{"compound": "PdCuAuZn", "space_group": "F-43m", "method": "r²SCAN", "mean Bader basin volume (Pd) [Å³]": 16.3, "mean Bader basin volume (Cu) [Å³]": 11.1, "mean Bader basin volume (Au) [Å³]": 18.7, "mean Bader basin volume (Zn) [Å³]": 10.8}